{"compound": "am-InGaZnO4 with a surface OH concentration of 6.9 per nm²", "system": "N atom (bonded to 2 C and Ta; one of 2 alike) of intact adsorbed Ta(NMe2)5, θ = 0.86 nm⁻²", "method": "HSE06 ΔSCF on r2SCAN+rVV10 geometries", "remark": "not checked against measurements; one small patch, and a learned potential made the glass; the surface is metastable, as it has a lower form; at best metastable, as a reacted form is lower", "core-level N 1s binding-energy shift (relative to N bonded to 2 C and Ta in gaseous Ta(NMe2)5, a mean over 5 such atoms) [eV]": -0.75}
{"compound": "reaction of In(CH3)3 with CH3SH to form In(CH3S)(CH3)2 and CH4 in the gas phase", "method": "ωB97X-D3(BJ)", "In-C distance (reacting bond in the first reactant) [Å]": 2.15, "In-C Mayer bond order (reacting bond in the first reactant)": 1.03, "Hirshfeld charge on the In in the first reactant [e]": 0.60, "H-S distance (reacting bond in the second reactant) [Å]": 1.34, "H-S Mayer bond order (reacting bond in the second reactant)": 0.98}
{"compound": "Cl loss from adsorbed SiH3Cl to give SiH3* and Cl* on the Ni/Si termination of NiSi(111) after preadsorption of 8.6 CO/nm²", "system": "supercell area of 1.16 nm²", "method": "RPBE//rev-vdW-DF2", "remark": "not checked against measurements; the surface itself rearranges; the layer rearranges into a higher form than its reference, and a lower one may exist", "reaction energy (each species adsorbed separately) [eV]": -0.17}
{"compound": "the reaction CH3OH* → CH3O* + H* on Mo(110) precovered with 1.1 PhMe per nm²", "system": "1.75 nm² cell", "method": "optB88-vdW//rev-vdW-DF2", "remark": "the same calculation in rev-vdW-DF2 missed its lab check on clean surfaces' barriers; any barrier to entering the layer is left out", "energy of the transition state relative to the gas-phase reactant [eV]": -0.51}
{"compound": "magnesium oxide (MgO)", "system": "gallium substituting for magnesium, charge 0, spin 1/2, about Oh symmetry, nucleus: O with 6 Mg at 2.10 to 2.11 Å, 3.64 Å from the atom with the most spin, mean of 8 alike", "method": "r2SCAN on HSE06 geometries", "remark": "this charge is never the stable one; in a test radical the isotropic part was over 25% off the all-electron value", "isotropic ¹⁷O hyperfine coupling a [MHz]": -5.26, "axial ¹⁷O hyperfine coupling b (A∥ = a + 2b) [MHz]": -0.18}
{"compound": "the reaction Al(N(CH3)2)2(acac)* → Al(N(CH3)2)(acac)* + N(CH3)2* on Al/Cu-terminated θ-CuAl2(101)", "system": "acac: acetylacetonate", "method": "r2SCAN+rVV10//rev-vdW-DF2", "remark": "this method puts whole depositions too far uphill", "reaction energy (each species adsorbed separately) [eV]": -0.38}
{"compound": "Si3H8 on Si-terminated TaSi2(10-12) with a preadsorbed CH3 density of 7.9 × 10¹⁴ cm⁻²", "system": "supercell area of 1.53 nm²", "method": "r2SCAN+rVV10//rev-vdW-DF2", "remark": "the same calculation in rev-vdW-DF2 missed its lab check on clean surfaces; the surface itself rearranges; the layer rearranges into a lower form than its reference; an adsorbed state may be short-lived; it may split as it lands; the layer has a lower arrangement that the search missed; the clean surface was searched harder than the layer; it binds differently on the clean surface", "change in adsorption energy from the clean surface (positive if weaker) [eV]": 0.83}
{"compound": "gas-phase oxidative addition WCp2 + HI → WHCp2I", "method": "ωB97X-D3(BJ)", "reaction entropy at 298 K and 1 bar [J/(mol K)]": -164.0, "zero-point contribution to the reaction enthalpy [kJ/mol]": 20.7}
{"compound": "HF/HCl attack on the Si–O bond of Si(NH2)2(OH)–OSiH3 (SiON cluster model) in water", "system": "associative mechanism, 3 additional explicit waters, preformed etchant complex at 1 mol/L", "method": "PBE0-D3(BJ)/SMD//B3LYP-D4", "remark": "this method missed its lab check", "Gibbs energy of the reactant complex relative to the separated reactants (25 °C) [kJ/mol]": -29.2, "Gibbs energy of the first transition state relative to the separated reactants (Si-F forms and H transfer, 25 °C) [kJ/mol]": -5.2, "Gibbs energy of the first intermediate relative to the separated reactants (adduct, 25 °C) [kJ/mol]": -61.7, "Gibbs energy of the second intermediate relative to the separated reactants (adduct, 25 °C) [kJ/mol]": -43.3, "Gibbs energy of the third transition state relative to the separated reactants (3 H transfers, 25 °C) [kJ/mol]": -43.5, "Gibbs energy of the third intermediate relative to the separated reactants (adduct, 25 °C) [kJ/mol]": -98.4}
{"compound": "rutile GeO2", "space_group": "P42/mnm", "system": "Pd on Ge's site, net spin 0 μB at charge 0 and 1 μB at charge -1", "method": "hybrid DFT (HSE06)", "remark": "such values missed their lab check", "relaxation energy (charge 0, from the geometry of charge -1) [eV]": 1.05, "Huang Rhys factor (charge 0, from the geometry of charge -1)": 14, "effective phonon energy (charge 0, along the 0/-1 configuration coordinate) [meV]": 67, "relaxation energy (charge -1, from the geometry of charge 0) [eV]": 1.11, "Huang Rhys factor (charge -1, from the geometry of charge 0)": 15, "effective phonon energy (charge -1, along the 0/-1 configuration coordinate) [meV]": 67}
{"compound": "an O vacancy with added H near the interface of Hf0.5Zr0.5O2/SiO2 on Si(001)", "system": "0.1 Å into the amorphous Hf0.5Zr0.5O2 from interface 2, the first interface of SiO2 with Hf0.5Zr0.5O2", "method": "hybrid DFT (HSE06)", "remark": "one site in one model; the defect moves or rebonds away from this site; includes a wider rearrangement of the stack; not checked against measurements", "binding energy (positive if bound) relative to a free H atom (charge +1 before and after) [eV]": 2.13}
{"compound": "4H-SiC", "system": "sulfur-nitrogen pair (S(C)–N(i)), 4H host, 0 charge state, spin-1/2 center at the carbon h site, symmetry close to C1", "method": "DD-PBE0 on HSE06 geometries", "remark": "this charge is never the stable one", "net spin on all the C atoms [electrons]": 0.31, "net spin on all the N atoms [electrons]": 0.00, "net spin on all the S atoms [electrons]": 0.02, "net spin on all the Si atoms [electrons]": 0.67}
{"compound": "hydrogen interstitial (H_i) in the vicinity of the interface between HfO2/SiO2 and Si0.5Ge0.5(001) coherently strained to silicon", "system": "interface 1 (upper Si0.5Ge0.5(001) against SiO2) + 1.3 Å into a-SiO2, 1 Si bonds at charge +1, 1 Si bonds at charge -1", "method": "TASK", "remark": "one site in one model; shallow levels aren't counted", "stable charge across the gap of Si0.5Ge0.5 [e]": -1}
{"compound": "W30Si45N25 with an amorphous structure", "system": "structure obtained by quenching the liquid", "method": "DFT (PBEsol)", "remark": "not fully relaxed; a learned potential made the glass", "density of states at the Fermi level [states/(eV atom)]": 0.33}
{"compound": "ordered Hf0.5Zr0.5O2", "space_group": "Pc", "system": "nitrogen-yttrium pair (N(O)–Y(Hf)), polar o-phase, alternating Hf/Zr (001) layers, q = +2, 3-coordinate O site, defect point group C1", "method": "DFT (r2SCAN)", "mean distance from N to 2 O neighbours (for the defect's N) [Å]": 1.466, "net spin moment [μB]": 0}
{"compound": "cubic diamond (C)", "system": "substitutional molybdenum, charge -1, spin 1/2, about D2d symmetry, nucleus: Mo with 12 C at 1.86 to 2.59 Å, part of the defect and with the most spin", "method": "PBEsol on HSE06 geometries", "net spin on the atom (in its Voronoi cell) [electrons]": 0.672}
{"compound": "Ga-Zn-O in the amorphous phase (Ga:Zn at. ratio 1:5)", "system": "Zn atom (bonded to 4 O; 3.80 Å from the defect) at an O vacancy holding one H (charge +1; as H on metal; the missing O was bonded to 2 Ga and 1 Zn; nearest metals Ga at 1.9 Å, Ga at 2.0 Å, Zn at 2.6 Å, Zn at 3.0 Å and Zn at 3.4 Å)", "method": "LAK on r2SCAN geometries", "remark": "such values missed their lab check; a learned potential made the glass", "quadrupole coupling C_Q of ⁶⁷Zn [MHz]": -8.2}
{"compound": "ferroelectric orthorhombic HfO2", "system": "indium substituting for hafnium, net magnetization 1 μB (q = 0), 0 μB (q = -1)", "method": "DFT (r2SCAN)", "remark": "the same atoms are lower as another defect; such values missed their lab check", "effective phonon energy (charge 0, along the 0/-1 configuration coordinate) [meV]": 19, "relaxation energy (charge -1, from the geometry of charge 0) [eV]": 0.90, "Huang Rhys factor (charge -1, from the geometry of charge 0)": 25, "effective phonon energy (charge -1, along the 0/-1 configuration coordinate) [meV]": 28, "emission width at 0 K (electron capture at charge 0) [eV]": 0.52}
{"compound": "gaseous Zr(OH)4", "system": "name: tetrahydroxozirconium", "method": "binary-encounter-Bethe (BEB) theory on G0W0 levels//ωB97X-D3(BJ)", "remark": "not checked against measurements", "electron-impact ionization rate coefficient (Maxwellian electrons, kT = 2 eV) [m³/s]": 2.2e-16, "electron-impact ionization rate coefficient (Maxwellian electrons, kT = 3 eV) [m³/s]": 2.1e-15, "electron-impact ionization rate coefficient (Maxwellian electrons, kT = 5 eV) [m³/s]": 1.5e-14, "electron-impact ionization rate coefficient (Maxwellian electrons, kT = 10 eV) [m³/s]": 8.2e-14}
{"compound": "Si monovacancy near the interface between HfO2 and Si(001)", "system": "3.0 Å into the Si from interface 2, the lower (001) face of Si against HfO2, at a site bonded to 4 Si", "method": "hybrid DFT (HSE06)", "remark": "one site in one model; a broken-symmetry spin state; this method missed its lab check", "vertical level above valence band of Si (charge 0 to -1) [eV]": 1.05, "relaxation energy after the vertical transition (charge 0 to -1) [eV]": 0.31, "vertical level above valence band of Si (charge -1 to 0) [eV]": 0.46, "relaxation energy after the vertical transition (charge -1 to 0) [eV]": 0.28, "mass-weighted displacement ΔQ between the charge states (0/-1) [amu^½ Å]": 3.0}
{"compound": "Q³ α-cristobalite SiO2(101) surface (4.9 SiOH nm⁻²)", "system": "band of the scissor of CH2 bonded to C and Mo (one mode per cell) at the reacting site after the step O-MoCl4* + AlEt3 → O-MoEtCl3* + AlEt2Cl (earlier: MoCl5 binds at O-H and loses Cl as HCl), 1.6 nm² surface cell", "method": "rev-vdW-DF2", "remark": "such values missed their lab check in r2SCAN+rVV10; the product may have lower forms", "harmonic wavenumber [cm-1]": 1387}
{"compound": "the reaction Ti(CH2)(CH3)Cp2* → Ti(CH3)Cp2* + CH2* on Si/Ti-terminated C54-TiSi2(131) (axes a < b < c)", "method": "harmonic transition-state theory on optB88-vdW//rev-vdW-DF2", "remark": "the same calculation in rev-vdW-DF2 missed its lab check on barriers; an adsorbate's ring lies on the surface, and has nearly left its metal; a lower path, on which other bonds change too, may exist", "log10 of the forward rate constant in s⁻¹ (200 °C)": 1.1, "log10 of the forward rate constant in s⁻¹ (300 °C)": 3.0, "log10 of the forward rate constant in s⁻¹ (400 °C)": 4.4, "log10 of the backward rate constant in s⁻¹ (300 °C, per site at unit coverages)": -7.2}
{"compound": "indium phosphide (InP)", "system": "tin-vacancy pair (Sn(In)–V(P)), charge +1, spin 1/2, about Cs symmetry, nucleus: P with 3 In at 2.57 Å and 1 Sn at 2.61 Å, 4.83 Å from the atom with the most spin", "method": "DD-PBE0 on HSE06 geometries", "remark": "this charge is never the stable one; the isotropic part lacks core polarization", "isotropic ³¹P hyperfine coupling a [MHz]": 75.4, "axial ³¹P hyperfine coupling b (A∥ = a + 2b) [MHz]": 8.88}
{"compound": "clean rhodium (111) surface", "system": "ordered monolayer of the alkyne C14H26 (R-C≡CH → RCC* + ½ H2, R = dodecyl)", "method": "rev-vdW-DF2", "remark": "not checked against measurements; a small difference, which magnifies errors", "reaction energy per added molecule (on going from 4.02 to 4.60 per nm², negative if favourable) [eV]": -2.6, "reaction energy per added molecule (on going from 4.60 to 5.36 per nm², negative if favourable) [eV]": -2.0}
{"compound": "orthorhombic iridium silicide (IrSi)", "space_group": "Pnma", "system": "freestanding 0.83-nm-thick (101)-oriented thin film, atomic layers: 12, termination: Ir on Si (both faces), unrelaxed first interlayer spacing: 0.21 Å, temperature: 300 K, current direction: [010]", "method": "PBEsol + non-self-consistent spin-orbit coupling on rescaled r2SCAN geometries", "remark": "not checked against measurements; functionals differ widely on its moments", "ballistic conductance per width (Fermi level shifted by -0.2 eV) [G₀/nm]": 3.98, "ballistic conductance per width (Fermi level shifted by -0.1 eV) [G₀/nm]": 5.50, "ballistic conductance per width (Fermi level shifted by +0.1 eV) [G₀/nm]": 7.93, "ballistic conductance per width (Fermi level shifted by +0.2 eV) [G₀/nm]": 7.51}
{"compound": "otherwise clean InSb(110)", "system": "reaction H* + H* → H2(g) (recombinative desorption) at two top atoms that face each other across a trough (In-H and Sb-H), 1.80 nm² cell", "method": "r2SCAN+rVV10", "remark": "not checked against measurements", "reaction energy (to the separated products) [eV]": -0.64, "reaction energy (to the adsorbed products, before desorption) [eV]": -0.71, "desorption energy of the gaseous product [eV]": 0.07}
{"compound": "O vacancy close to the o-HfO2(100)/a-Al2O3 heterointerface", "system": "at a depth of 5.9 Å inside the orthorhombic HfO2, measured from interface 1, with 3 Hf nearest neighbours", "method": "hybrid DFT (HSE06)", "remark": "one site in one model; this method missed its lab check", "effective correlation energy U (charge 0) [eV]": 1.16, "effective correlation energy U (charge -1) [eV]": -0.17}
{"compound": "In-Ga-O in the amorphous phase (In:Ga at. ratio 3:1)", "system": "Ga atom (bonded to 4 O; 2.92 Å from the defect) at interstitial H (charge -1; as H on metal; nearest metals In at 1.8 Å, In at 2.0 Å, Ga at 2.9 Å, In at 3.1 Å and In at 3.3 Å)", "method": "LAK on r2SCAN geometries", "remark": "such values missed their lab check; a learned potential made the glass; usually not the lowest form at this charge", "quadrupole coupling C_Q of ⁷¹Ga [MHz]": 27.8}
{"compound": "amorphous SiO2 with one OH group per six Si atoms (Si36O75H6 model)", "system": "reaction Si-O + CH3OH → Si-OCH3 + H-O of one molecule with one Si-O bond, at one typical 1.62 Å bond of the attacked SiO4 unit, leaving O shared by 2 Si with a bond angle of 128°, transition-state values", "method": "r2SCAN+rVV10", "remark": "the glass is a bond-switching model; the highest of 2 saddles; a higher saddle may lie on the way", "distance from the attacked Si to the leaving O [Å]": 2.07, "distance from the attacked Si to the molecule's O [Å]": 1.66, "distance from the molecule's O to the transferred H [Å]": 2.42, "distance from the leaving O to the transferred H [Å]": 0.97}
{"compound": "hydroxylated anatase TiO2(001), with 4.7 terminal OH per nm²", "system": "C atom (bonded to 3 H and C) of intact adsorbed EtOH, coverage 0.78 per nm²", "method": "r2SCAN ΔSCF on r2SCAN+rVV10 geometries", "remark": "not checked against measurements; the real surface's full reconstruction is left out", "core-level C 1s binding-energy shift (relative to C bonded to 3 H and C in gaseous EtOH) [eV]": -0.25, "initial-state part of the C 1s shift (relative to C bonded to 3 H and C in gaseous EtOH) [eV]": 1.00, "final-state (screening) part of the C 1s shift (relative to C bonded to 3 H and C in gaseous EtOH) [eV]": -1.25}
{"compound": "Ge", "space_group": "Fd-3m", "system": "Au on Ge's site at the 90° Shockley partial, Burgers vector 1/6⟨112⟩, line along ⟨110⟩, glide plane (111), core structure: glide set, with the double-period reconstruction, one defect per 16.1 Å of line", "method": "HSE06 on r2SCAN geometries", "remark": "the same calculation in r2SCAN missed its lab check in Si; an electronic state is unsure", "binding energy to the dislocation (positive if they attract, Fermi level 0.04 eV above the valence band) [eV]": 1.17, "binding energy to the dislocation (positive if they attract, Fermi level 0.61 eV above the valence band) [eV]": 1.42}
{"compound": "cubic Pt-Al compound PtAl2", "space_group": "Fm-3m", "system": "vacancy-mediated tantalum diffusion, occupying the Al lattice site, associated with a missing Al atom", "method": "DFT (r2SCAN)", "remark": "not checked against measurements", "solute-vacancy binding energy (positive if they attract) [eV]": 0.15}